Calculated properties

1. rearranged form of bare monoclinic HfO2(001), then modified (added HCl: 5.7 per nm²), recoil ejection of HfCl from the surface, kick along the outward surface normal applied to HfCl as a unit, 5 Hf-O and 1 Hf-Cl surface bonds, Hf 2.21 Å beneath the topmost atom, 1.06 nm² supercell, T = 0 K: r²SCAN mean Bader charge of the O bonded to it (before the kick) -1.32 e